O on C's site with added H near the interface of nitrided SiO2 on the polar faces of 4H-SiC, 0.9 Å into the 4H-SiC from interface 1, the Si face, (0001), of 4H-SiC against nitrided SiO2
functional: hybrid DFT (HSE06)
remark: one site in one model; this method missed its lab check
thermodynamic transition level ε(+3/+1) relative to the 4H-SiC valence band maximum: 0.71 eV
thermodynamic transition level ε(+1/-1) relative to the 4H-SiC valence band maximum: 2.76 eV

Sb_2 on a bare (110)-oriented rutile TiO2 substrate, lowest form found, unreacted with the surface
functional: r²SCAN+rVV10
remark: this method missed its lab check; depends on the slab's thickness
binding energy per atom relative to isolated adatoms (positive = bound): 0.67 eV
detachment energy of one atom to an isolated adatom: 1.34 eV
E_bind per atom, free-atom reference (positive = stable): 1.98 eV